Relaxed structures from a DFT study of a Ge vacancy near the interface of SiO2 on Ge(001)

They can include metastable forms and reference structures, such as a clean host or a free molecule. Learned potentials proposed many of the starting structures, and made any amorphous part.

A periodic cell (Ge95H4O71Si30), relaxed in r2SCAN:
200
Lattice="11.3532 0 0 0 11.3532 0 -0.0758 -0.4005 28.642" pbc="T T T"
O 11.341 5.715 0.387
O 5.646 11.228 0.391
Ge 9.826 10.132 0.639
Ge 6.916 6.869 0.814
Ge 10.272 4.392 0.889
Ge 6.693 1.135 1.066
Ge 2.002 1.861 1.108
Ge 3.649 3.716 1.076
Ge 4.504 10.06 1.059
Ge 1.139 6.806 1.177
Ge 8.426 5.475 2.171
Ge 11.17 8.598 2.174
Ge 0.051 2.755 2.313
Ge 5.638 8.345 2.335
Ge 8.443 11.29 2.29
Ge 5.461 2.742 2.396
Ge 2.854 11.311 2.391
Ge 2.706 5.486 2.472
Ge 9.809 7.04 3.59
Ge 9.892 1.345 3.687
Ge 7.029 4.132 3.689
Ge 7.084 9.793 3.728
Ge 1.323 9.863 3.672
Ge 4.181 6.979 3.758
Ge 4.214 1.29 3.905
Ge 1.321 4.121 3.904
Ge 8.456 2.735 5.142
Ge 5.63 5.557 5.142
Ge 11.222 5.635 5.129
Ge 2.742 8.448 5.144
Ge 8.474 8.381 5.149
Ge 11.302 11.274 5.139
Ge 5.662 11.204 5.209
Ge 2.77 2.709 5.283
Ge 9.887 9.824 6.543
Ge 1.333 1.303 6.645
Ge 7.05 1.304 6.599
Ge 4.22 4.159 6.61
Ge 9.858 4.193 6.561
Ge 1.323 7.007 6.557
Ge 7.028 6.988 6.55
Ge 4.166 9.87 6.62
Ge 11.309 2.775 8.028
Ge 2.751 5.556 8.002
Ge 8.442 5.575 7.986
Ge 5.588 8.392 7.964
Ge 11.303 8.429 8.004
Ge 8.475 11.237 7.989
Ge 2.774 -0.017 8.133
Ge 5.598 2.719 8.056
Ge 9.896 1.302 9.384
Ge 7.047 4.161 9.4
Ge 4.204 6.969 9.38
Ge 9.859 6.991 9.383
Ge 1.334 9.848 9.448
Ge 7.002 9.817 9.353
Ge 1.438 4.107 9.509
Ge 4.132 1.496 9.677
Ge 8.455 2.689 10.781
Ge 5.572 5.509 10.814
Ge 11.278 5.539 10.831
Ge 2.787 8.389 10.783
Ge 8.401 8.397 10.833
Ge 5.593 -0.152 10.853
Ge 11.296 -0.052 10.87
Ge 4.052 3.83 11.789
Ge 1.554 1.444 11.975
Ge 7.068 1.23 12.194
Ge 9.888 4.056 12.212
Ge 1.371 6.974 12.171
Ge 6.981 6.952 12.209
Ge 9.812 9.869 12.17
Ge 4.16 9.787 12.258
Ge 2.78 5.357 13.415
Ge 5.554 2.612 13.493
Ge 11.282 8.472 13.508
Ge 2.66 -0.141 13.603
Ge -0.013 2.59 13.598
Ge 8.413 5.473 13.551
Ge 8.402 -0.153 13.722
Ge 5.555 8.345 13.676
Ge 9.903 6.946 14.778
Ge 7.014 3.996 14.924
Ge 4.149 1.229 14.975
Ge 1.314 4.139 14.977
Ge 4.123 6.819 14.954
Ge 9.889 1.234 15.112
Ge 1.36 9.723 15.097
Ge 6.952 9.749 15.133
Ge 0.369 6.111 16.142
Ge 3.027 2.97 16.261
Ge 5.465 5.25 16.295
Ge 2.25 7.746 16.254
Ge 8.692 8.421 16.254
Ge 8.772 3.013 16.357
Ge 5.505 -0.129 16.506
H 9.787 4.149 16.498
Ge 11.018 10.868 16.501
O 9.926 9.523 16.834
O 4.191 4.165 16.879
O 6.595 0.986 17.342
O 6.42 5.671 17.745
O 10.868 6.014 17.713
O 8.261 7.605 17.749
H 2.625 7.996 17.715
O 2.413 2.309 17.801
O 4.568 10.435 17.817
O 8.376 2.683 18.066
O 5.695 8.1 18.082
O 11.278 -0.033 18.205
Si 6.906 7.065 18.421
Si 7.042 1.929 18.582
O 1.294 4.516 18.709
Si 5.154 9.38 18.907
O 5.902 2.991 18.967
Si 2.208 3.249 19.095
Si 0.153 5.572 19.13
O 8.933 10.568 19.328
Si 10.536 10.722 19.521
O 3.568 3.863 19.681
O 6.387 9.997 19.724
O 7.278 1.098 19.941
O 0.808 6.867 19.855
O 11.048 9.236 19.892
O 7.223 7.013 20.029
O 4.048 8.865 19.95
Si 5.087 3.714 20.134
O 10.402 4.885 20.075
Si 7.619 10.898 20.197
O 1.551 2.406 20.309
O 5.584 5.197 20.453
O 10.832 0.362 20.763
Si 0.497 8.171 20.761
Si 6.867 5.871 21.132
O 9.538 2.624 21.194
O 8.071 4.806 21.244
Si 9.573 4.239 21.294
Si 3.397 8.387 21.341
O 1.858 8.872 21.297
O 3.367 6.762 21.465
O 5.163 2.953 21.566
O 1.667 4.542 21.818
O 7.846 10.645 21.771
Si 10.431 1.448 21.88
Si 1.605 2.895 21.857
O 11.072 7.657 22.095
Si 2.668 5.676 22.455
O 0.357 2.167 22.558
O 6.475 6.375 22.634
O 4.188 9.071 22.581
O 2.891 2.408 22.689
O 10.303 4.606 22.7
Si 4.258 3.249 22.88
O 9.655 0.681 23.077
O 3.872 4.811 23.125
Si 8.17 0.065 23.155
O 7.161 1.303 23.396
O 1.774 6.56 23.481
O 4.857 0.126 23.572
Si 0.371 7.386 23.56
Si 4.352 9.984 23.909
O 5.067 2.706 24.148
O 8.319 5.333 24.126
Si 5.786 1.266 24.237
Si 9.907 5.139 24.168
Si 7.057 6.313 24.155
O 0.624 8.821 24.251
O 10.681 6.53 24.441
O 7.965 10.366 24.363
O 7.552 7.796 24.529
O 2.912 10.148 24.609
O 5.495 9.36 24.887
Si 7.097 9.227 25.11
Si 1.631 9.48 25.313
O 10.217 4.128 25.397
O 6.125 5.735 25.375
O 6.088 1.013 25.815
O 8.294 2.449 26.075
O 0.813 10.572 26.203
O 2.195 8.304 26.275
Si 9.201 3.697 26.585
H 9.638 7.888 26.664
O 7.501 9.265 26.69
Si 6.871 2.067 26.767
O 6.008 3.457 26.847
Si 6.534 4.995 26.781
O 8.167 4.93 26.928
Si 8.642 8.503 27.567
Si 0.817 10.865 27.801
O 9.95 3.26 27.942
Si 2.446 8.361 27.863
O 1.683 0.85 28.08
O 5.936 5.779 28.078
O 7.201 1.488 28.224
O 3.949 8.834 28.204
H 3.932 3.679 28.287
O 10.746 -0.308 28.547
O 2.098 6.925 28.478
O 1.459 9.516 28.491
O 8.041 7.451 28.619

A periodic cell (Ge95H4O71Si30, charge +1, net moment 1 μB), relaxed in r2SCAN:
200
Lattice="11.3532 0 0 0 11.3532 0 -0.0758 -0.4005 28.642" pbc="T T T"
O 8.131 7.873 0.014
O 11.344 5.72 0.383
O 5.651 11.233 0.382
Ge 9.834 10.138 0.615
Ge 6.916 6.872 0.807
Ge 10.275 4.397 0.877
Ge 4.508 10.064 1.041
Ge 6.699 1.138 1.055
Ge 2.008 1.869 1.096
Ge 3.656 3.724 1.066
Ge 1.144 6.812 1.166
Ge 8.428 5.477 2.162
Ge 11.171 8.603 2.159
Ge 0.055 2.759 2.301
Ge 5.638 8.348 2.324
Ge 8.448 11.287 2.275
Ge 5.464 2.744 2.386
Ge 2.858 11.313 2.377
Ge 2.708 5.492 2.465
Ge 9.808 7.047 3.573
Ge 9.897 1.346 3.668
Ge 7.031 4.135 3.675
Ge 4.183 6.985 3.746
Ge 7.087 9.794 3.712
Ge 1.326 9.865 3.655
Ge 4.216 1.29 3.891
Ge 1.32 4.127 3.893
Ge 8.46 2.736 5.123
Ge 5.633 5.561 5.126
Ge 11.217 5.641 5.117
Ge 8.474 8.383 5.139
Ge 2.741 8.451 5.132
Ge 11.305 11.274 5.123
Ge 5.665 11.203 5.195
Ge 2.771 2.712 5.268
Ge 9.848 4.201 6.542
Ge 1.32 7.013 6.542
Ge 7.029 6.988 6.538
Ge 9.89 9.826 6.529
Ge 1.331 1.308 6.624
Ge 7.064 1.297 6.574
Ge 4.222 4.165 6.588
Ge 4.172 9.868 6.608
Ge 5.623 2.731 8.014
Ge 11.301 2.78 8.001
Ge 2.749 5.558 7.982
Ge 8.441 5.582 7.982
Ge 5.59 8.388 7.957
Ge 11.302 8.431 7.995
Ge 8.477 11.232 7.978
Ge 2.778 -0.009 8.11
Ge 7.009 9.81 9.342
Ge 9.886 1.321 9.363
Ge 7.055 4.152 9.392
Ge 4.193 6.966 9.37
Ge 9.865 6.992 9.377
Ge 1.357 9.843 9.428
Ge 1.416 4.116 9.465
Ge 4.186 1.492 9.609
Ge 5.602 -0.148 10.836
Ge 11.276 -0.075 10.812
Ge 8.453 2.685 10.786
Ge 5.555 5.488 10.788
Ge 11.285 5.538 10.819
Ge 2.788 8.385 10.786
Ge 8.399 8.388 10.826
Ge 4.071 3.822 11.87
Ge 7.072 1.22 12.197
Ge 1.377 1.319 12.209
Ge 9.876 4.074 12.202
Ge 6.965 6.938 12.21
Ge 1.372 6.968 12.172
Ge 4.173 9.787 12.244
Ge 9.814 9.861 12.183
Ge 2.767 5.36 13.434
Ge 5.577 2.594 13.518
Ge 11.29 8.467 13.509
Ge 8.411 5.482 13.551
Ge 2.717 -0.172 13.664
Ge 8.399 -0.159 13.725
Ge 11.273 2.664 13.682
Ge 5.554 8.345 13.675
Ge 9.899 6.955 14.783
Ge 7.013 4.016 14.931
Ge 4.172 1.24 15.017
Ge 1.323 4.16 15.024
Ge 4.12 6.827 14.962
Ge 9.848 1.234 15.146
Ge 1.34 9.719 15.117
Ge 6.952 9.742 15.144
Ge 0.357 6.126 16.163
Ge 3.028 2.97 16.29
Ge 5.461 5.262 16.304
Ge 2.244 7.754 16.267
Ge 8.693 8.423 16.263
Ge 8.754 3.039 16.382
Ge 5.521 -0.133 16.528
H 9.792 4.156 16.505
Ge 11.009 10.884 16.521
O 9.943 9.515 16.827
O 4.186 4.18 16.885
O 6.631 0.972 17.346
O 6.431 5.673 17.739
O 10.859 6.02 17.725
H 2.647 8.01 17.718
O 2.416 2.301 17.818
O 8.275 7.599 17.752
O 4.574 10.43 17.822
O 8.355 2.714 18.082
O 5.714 8.106 18.077
O 11.269 -0.017 18.216
Si 6.916 7.064 18.427
Si 7.037 1.925 18.598
O 1.279 4.503 18.698
Si 5.162 9.373 18.916
O 5.866 2.957 18.966
Si 2.198 3.247 19.112
Si 0.15 5.566 19.141
O 8.938 10.553 19.34
Si 10.54 10.718 19.537
O 3.556 3.875 19.684
O 6.389 10.003 19.73
O 7.295 1.096 19.95
O 0.814 6.858 19.858
O 4.055 8.843 19.945
O 11.072 9.234 19.871
O 7.231 7.007 20.03
Si 5.074 3.708 20.138
O 10.397 4.874 20.075
Si 7.626 10.894 20.211
O 1.545 2.403 20.323
O 5.593 5.189 20.43
O 10.834 0.351 20.78
Si 0.505 8.169 20.758
Si 6.867 5.859 21.129
O 9.542 2.613 21.202
O 8.069 4.792 21.241
Si 9.572 4.229 21.299
Si 3.404 8.378 21.344
O 1.867 8.867 21.294
O 3.37 6.754 21.472
O 5.154 2.959 21.572
O 1.665 4.539 21.825
O 7.848 10.642 21.783
Si 10.433 1.441 21.897
Si 1.602 2.893 21.874
O 11.068 7.665 22.087
Si 2.663 5.675 22.465
O 0.356 2.163 22.574
O 6.468 6.361 22.627
O 4.198 9.072 22.574
O 2.89 2.406 22.701
O 10.303 4.607 22.699
Si 4.254 3.251 22.892
O 9.657 0.673 23.092
O 3.865 4.811 23.139
Si 8.17 0.062 23.168
O 7.164 1.303 23.404
O 1.764 6.565 23.48
O 4.862 0.123 23.576
Si 0.361 7.393 23.556
Si 4.352 9.982 23.906
O 8.313 5.323 24.122
Si 7.052 6.305 24.148
Si 5.787 1.265 24.242
O 5.07 2.705 24.155
Si 9.903 5.143 24.165
O 0.612 8.827 24.248
O 10.666 6.54 24.433
O 7.958 10.363 24.375
O 7.546 7.79 24.517
O 2.907 10.146 24.594
O 5.487 9.351 24.89
Si 7.088 9.216 25.107
Si 1.626 9.485 25.302
O 10.22 4.136 25.396
O 6.122 5.732 25.371
O 6.088 1.015 25.822
O 8.293 2.458 26.071
O 0.815 10.579 26.197
O 2.19 8.309 26.267
Si 9.201 3.705 26.579
H 9.629 7.855 26.661
O 7.492 9.239 26.69
Si 6.873 2.072 26.765
Si 6.535 4.998 26.776
O 6.009 3.461 26.859
O 8.167 4.938 26.93
Si 8.641 8.489 27.559
Si 0.824 10.873 27.792
O 9.95 3.262 27.937
Si 2.448 8.368 27.851
O 1.691 0.858 28.073
O 5.94 5.796 28.07
O 7.215 1.494 28.224
O 3.953 8.839 28.19
H 3.946 3.696 28.281
O 10.757 -0.296 28.547
O 2.107 6.932 28.475
O 1.465 9.524 28.486

A periodic cell (Ge95H4O71Si30, charge +2), relaxed in r2SCAN:
200
Lattice="11.3532 0 0 0 11.3532 0 -0.0758 -0.4005 28.642" pbc="T T T"
O 8.111 7.896 0.041
O 11.34 5.703 0.392
O 5.635 11.224 0.384
Ge 9.834 10.13 0.597
Ge 6.904 6.865 0.801
Ge 10.265 4.383 0.868
Ge 6.694 1.125 1.042
Ge 4.499 10.047 1.034
Ge 2.006 1.857 1.087
Ge 3.651 3.719 1.05
Ge 1.138 6.805 1.159
Ge 8.42 5.472 2.168
Ge 11.16 8.595 2.158
Ge 0.049 2.741 2.3
Ge 5.629 8.334 2.334
Ge 8.444 11.269 2.268
Ge 5.453 2.734 2.379
Ge 2.845 11.299 2.378
Ge 2.708 5.481 2.461
Ge 9.806 7.036 3.573
Ge 9.887 1.334 3.658
Ge 7.014 4.125 3.664
Ge 1.321 9.84 3.659
Ge 7.077 9.788 3.709
Ge 4.17 6.977 3.752
Ge 4.206 1.279 3.882
Ge 1.313 4.119 3.881
Ge 8.444 2.723 5.115
Ge 5.62 5.549 5.138
Ge 11.217 5.633 5.122
Ge 8.466 8.375 5.139
Ge 11.3 11.26 5.125
Ge 2.737 8.439 5.157
Ge 5.652 11.193 5.197
Ge 2.763 2.704 5.265
Ge 9.823 4.197 6.52
Ge 7.019 6.982 6.537
Ge 9.885 9.813 6.529
Ge 1.327 1.297 6.617
Ge 7.054 1.288 6.569
Ge 4.218 4.14 6.592
Ge 1.324 6.978 6.574
Ge 4.155 9.877 6.629
Ge 5.643 2.734 8.014
Ge 11.233 2.735 7.966
Ge 2.757 5.509 8.024
Ge 8.442 5.587 7.985
Ge 5.576 8.379 7.964
Ge 11.305 8.428 8.001
Ge 8.456 11.209 7.973
Ge 2.779 0.019 8.147
Ge 9.853 1.29 9.362
Ge 1.296 4.065 9.439
Ge 7.066 4.159 9.39
Ge 4.196 6.946 9.387
Ge 9.863 6.996 9.383
Ge 6.992 9.803 9.353
Ge 1.346 9.856 9.433
Ge 4.212 1.554 9.647
Ge 5.601 -0.138 10.842
Ge 11.276 -0.053 10.84
Ge 8.448 2.683 10.799
Ge 5.578 5.487 10.822
Ge 11.266 5.535 10.834
Ge 2.787 8.39 10.797
Ge 8.404 8.396 10.828
Ge 4.168 3.761 11.892
Ge 1.376 1.472 12.099
Ge 7.089 1.209 12.212
Ge 9.858 4.08 12.217
Ge 1.389 6.951 12.171
Ge 6.972 6.959 12.222
Ge 4.163 9.805 12.249
Ge 9.823 9.86 12.184
Ge 2.793 5.321 13.423
Ge 11.298 8.463 13.507
Ge 2.68 -0.085 13.597
Ge 5.626 2.582 13.576
Ge 8.414 5.495 13.573
Ge 8.411 -0.167 13.739
Ge 11.262 2.678 13.692
Ge 5.553 8.361 13.687
Ge 9.913 6.959 14.794
Ge 4.126 6.817 14.947
Ge 4.165 1.236 15.018
Ge 7.046 4.018 14.96
Ge 1.329 4.165 15.026
Ge 9.846 1.247 15.146
Ge 1.347 9.75 15.079
Ge 6.955 9.75 15.158
Ge 0.378 6.143 16.173
Ge 2.259 7.787 16.248
Ge 3.032 2.971 16.304
Ge 5.473 5.261 16.324
Ge 8.7 8.428 16.275
Ge 8.783 3.056 16.433
Ge 5.514 -0.131 16.542
Ge 11.014 10.9 16.533
H 9.84 4.149 16.574
O 9.962 9.519 16.811
O 4.19 4.185 16.886
O 6.617 1 17.333
O 6.459 5.671 17.741
O 10.869 6.031 17.723
H 2.677 8.058 17.692
O 2.416 2.301 17.824
O 8.282 7.614 17.765
O 4.582 10.423 17.831
O 8.364 2.698 18.113
O 5.709 8.088 18.079
O 11.288 -0.016 18.222
Si 6.926 7.067 18.439
Si 7.024 1.926 18.608
O 1.266 4.494 18.697
Si 5.169 9.36 18.923
O 5.866 2.974 18.966
Si 2.194 3.248 19.122
Si 0.148 5.568 19.147
O 8.948 10.584 19.331
Si 10.55 10.724 19.546
O 3.553 3.886 19.676
O 6.416 9.973 19.716
O 0.817 6.859 19.855
O 11.067 9.231 19.866
O 7.259 1.082 19.952
O 7.244 7.007 20.038
O 4.06 8.844 19.952
Si 5.069 3.722 20.139
O 10.383 4.884 20.071
Si 7.631 10.888 20.21
O 1.549 2.401 20.332
O 5.588 5.205 20.422
O 10.852 0.35 20.789
Si 0.504 8.169 20.757
Si 6.866 5.856 21.132
O 9.549 2.609 21.194
O 8.058 4.777 21.239
Si 9.566 4.224 21.296
Si 3.4 8.377 21.348
O 1.864 8.87 21.29
O 3.364 6.754 21.474
O 5.149 2.973 21.572
O 1.665 4.54 21.827
O 7.859 10.634 21.779
Si 10.438 1.442 21.902
Si 1.603 2.893 21.884
O 11.065 7.663 22.082
Si 2.66 5.677 22.471
O 0.355 2.167 22.584
O 6.464 6.356 22.629
O 4.192 9.069 22.579
O 2.892 2.409 22.71
O 10.295 4.605 22.696
Si 4.254 3.258 22.898
O 9.656 0.674 23.093
O 3.862 4.817 23.148
Si 8.172 0.057 23.166
O 7.162 1.295 23.397
O 1.758 6.566 23.483
O 4.854 0.124 23.571
Si 0.354 7.392 23.552
Si 4.346 9.984 23.907
O 8.306 5.316 24.128
Si 7.046 6.3 24.149
Si 5.785 1.263 24.234
O 5.078 2.708 24.153
Si 9.898 5.142 24.162
O 0.603 8.828 24.243
O 10.657 6.541 24.43
O 7.957 10.358 24.372
O 7.538 7.785 24.521
O 2.901 10.149 24.597
O 5.481 9.355 24.892
Si 7.082 9.215 25.101
Si 1.619 9.483 25.294
O 10.217 4.138 25.397
O 6.115 5.725 25.373
O 6.084 1.009 25.816
O 8.287 2.456 26.067
O 0.805 10.572 26.195
O 2.182 8.305 26.26
Si 9.195 3.703 26.572
H 9.607 7.81 26.665
O 7.487 9.236 26.687
Si 6.867 2.066 26.757
Si 6.528 4.99 26.773
O 6.003 3.453 26.867
O 8.161 4.933 26.939
Si 8.628 8.474 27.55
Si 2.44 8.358 27.841
Si 0.822 10.865 27.787
O 9.941 3.253 27.933
O 1.69 0.852 28.068
O 5.932 5.79 28.069
O 7.211 1.482 28.218
O 3.95 8.817 28.19
H 3.941 3.686 28.265
O 2.092 6.923 28.467
O 1.467 9.519 28.485
O 10.762 -0.298 28.556

A periodic cell (Ge95H4O71Si30, charge -3, net moment 1 μB), relaxed in r2SCAN:
200
Lattice="11.3532 0 0 0 11.3532 0 -0.0758 -0.4005 28.642" pbc="T T T"
O 11.317 5.715 0.376
O 5.619 11.239 0.379
Ge 9.796 10.125 0.687
Ge 6.925 6.873 0.807
Ge 10.254 4.391 0.896
Ge 6.665 1.137 1.084
Ge 1.968 1.848 1.119
Ge 3.611 3.698 1.075
Ge 4.49 10.064 1.076
Ge 1.11 6.802 1.189
Ge 8.406 5.472 2.181
Ge 11.145 8.593 2.198
Ge 0.027 2.752 2.321
Ge 5.64 8.349 2.33
Ge 8.414 11.303 2.312
Ge 5.428 2.747 2.4
Ge 2.83 11.306 2.402
Ge 2.682 5.475 2.465
Ge 9.785 7.032 3.623
Ge 9.871 1.355 3.704
Ge 6.995 4.131 3.7
Ge 4.167 6.957 3.738
Ge 1.305 9.858 3.691
Ge 7.067 9.793 3.756
Ge 4.191 1.286 3.922
Ge 1.288 4.128 3.92
Ge 8.429 2.744 5.142
Ge 2.726 8.413 5.119
Ge 11.273 11.274 5.148
Ge 5.605 5.561 5.159
Ge 11.186 5.63 5.163
Ge 8.441 8.374 5.177
Ge 5.634 11.193 5.227
Ge 2.742 2.712 5.287
Ge 1.295 1.312 6.645
Ge 7.042 1.308 6.602
Ge 4.194 4.156 6.628
Ge 9.788 4.199 6.599
Ge 1.322 6.998 6.579
Ge 6.988 6.988 6.598
Ge 4.131 9.809 6.598
Ge 9.87 9.817 6.57
Ge 2.733 -0.096 8.036
Ge 5.606 2.719 8.04
Ge 11.254 2.793 8.007
Ge 2.748 5.577 8.02
Ge 5.543 8.378 8.008
Ge 11.277 8.414 8.015
Ge 8.449 11.232 7.999
Ge 8.369 5.579 8.056
Ge 9.847 1.343 9.389
Ge 9.856 6.976 9.437
Ge 1.331 9.826 9.449
Ge 6.98 9.818 9.392
Ge 4.139 1.347 9.473
Ge 1.348 4.154 9.478
Ge 6.946 4.169 9.511
Ge 4.158 6.976 9.477
Ge 5.562 -0.129 10.828
Ge 11.257 -0.059 10.811
Ge 8.431 2.722 10.829
Ge 8.412 8.418 10.809
Ge -0.021 5.63 10.886
Ge 2.686 8.358 10.863
Ge 2.845 2.862 10.986
Ge 5.435 5.494 10.994
Ge 1.36 1.307 12.232
Ge 6.957 1.334 12.22
Ge 9.92 4.082 12.222
Ge 6.996 6.977 12.206
Ge 4.17 9.764 12.247
Ge 9.755 9.938 12.194
Ge 1.507 6.86 12.429
Ge 3.891 4.453 12.829
Ge 11.287 8.512 13.414
Ge 8.44 5.499 13.55
Ge 2.755 -0.157 13.662
Ge 8.33 -0.086 13.718
Ge -0.016 2.675 13.719
Ge 5.595 2.748 13.67
Ge 5.565 8.323 13.692
Ge 1.627 4.273 14.658
Ge 4.107 6.593 14.67
Ge 9.968 6.968 14.741
Ge 9.891 1.215 15.127
Ge 4.205 1.254 15.053
Ge 7.146 4.043 15.063
Ge 1.377 9.69 15.058
Ge 6.968 9.729 15.149
Ge 0.473 6.058 16.011
Ge 2.345 7.668 16.055
Ge 3.03 3.021 16.229
Ge 8.739 8.394 16.234
Ge 5.478 5.301 16.304
Ge 8.895 3.011 16.421
Ge 5.551 -0.129 16.526
Ge 11.041 10.828 16.476
H 9.998 4.05 16.616
O 4.276 4.12 16.904
O 9.927 9.519 16.891
O 6.659 0.949 17.42
H 2.794 7.916 17.505
O 10.976 6.044 17.642
O 8.296 7.553 17.735
O 2.426 2.338 17.793
O 6.351 5.706 17.845
O 4.579 10.492 17.868
O 8.45 2.675 18.134
O 5.776 8.195 18.095
O 11.255 -0.029 18.202
Si 6.925 7.093 18.423
Si 7.109 1.926 18.617
O 1.357 4.554 18.756
Si 5.162 9.423 18.927
O 5.971 2.993 19.014
Si 2.247 3.261 19.083
Si 0.197 5.616 19.072
O 8.906 10.518 19.355
Si 10.511 10.727 19.501
O 3.605 3.84 19.723
O 0.831 6.901 19.847
O 6.33 10.053 19.837
O 4.05 8.845 19.944
O 11.054 9.266 19.931
O 7.344 1.117 20.004
O 10.43 4.945 20.037
O 7.219 7.066 20.05
Si 5.131 3.715 20.152
Si 7.618 10.904 20.236
O 1.568 2.413 20.296
O 5.604 5.198 20.515
O 10.78 0.386 20.746
Si 0.509 8.185 20.762
Si 6.886 5.914 21.138
O 9.564 2.686 21.181
Si 9.612 4.302 21.259
O 8.112 4.872 21.251
Si 3.408 8.385 21.335
O 1.87 8.875 21.324
O 3.377 6.761 21.476
O 5.199 2.949 21.593
Si 1.618 2.897 21.836
O 1.677 4.544 21.828
O 7.872 10.639 21.812
Si 10.424 1.486 21.857
O 11.089 7.651 22.098
O 0.368 2.171 22.54
Si 2.68 5.673 22.457
O 6.5 6.423 22.647
O 4.202 9.067 22.58
O 2.901 2.409 22.678
O 10.334 4.649 22.682
Si 4.268 3.247 22.88
O 9.65 0.745 23.078
O 3.88 4.808 23.134
Si 8.184 0.089 23.172
O 7.153 1.312 23.41
O 1.79 6.554 23.492
O 4.856 0.124 23.575
Si 0.388 7.382 23.56
Si 4.366 9.976 23.907
O 8.338 5.352 24.117
Si 5.779 1.266 24.248
O 5.047 2.697 24.166
Si 9.924 5.144 24.158
Si 7.082 6.34 24.163
O 0.64 8.82 24.245
O 7.994 10.395 24.392
O 10.703 6.529 24.455
O 7.59 7.816 24.558
O 2.93 10.132 24.616
O 5.522 9.363 24.877
Si 7.123 9.249 25.129
Si 1.64 9.473 25.319
O 10.215 4.107 25.371
O 6.143 5.752 25.371
O 6.084 1.005 25.822
O 8.298 2.427 26.075
O 0.816 10.569 26.19
O 2.193 8.294 26.278
Si 9.207 3.682 26.576
H 9.675 8.004 26.656
O 7.501 9.298 26.709
Si 6.87 2.063 26.774
O 6.012 3.456 26.814
Si 6.54 4.995 26.777
O 8.172 4.914 26.9
Si 8.649 8.529 27.587
Si 0.783 10.854 27.798
O 9.961 3.259 27.928
Si 2.426 8.354 27.875
O 1.641 0.839 28.078
O 5.933 5.758 28.074
O 7.183 1.495 28.233
O 3.923 8.838 28.211
H 3.89 3.647 28.278
O 10.695 -0.337 28.502
O 2.068 6.918 28.474
O 8.052 7.363 28.504
O 1.424 9.504 28.479
